[DFT (PBEsol)] ScRhFeCd (space group #119): density of states N(E) averaged over approximately E_F ± 0.4 eV = 1.172 states/eV per atom, spin polarisation in the vicinity of the Fermi level = -66.82 %, highest spin moment of any atom = 2.068 μB
[GW (G₀W₀@r2SCAN)] Mg2Zn2STe3 (space group #25): computed E_gap = 2.46 eV
[DFT-LDA] K5H4F (space group R-3m), +3.6% shear strain between [0001] and [11-20]: computed direct gap E_g,dir = 3.278 eV
[HSE06 hybrid DFT] CaOsPtSi2 (space group #119): incompressibility = 150 GPa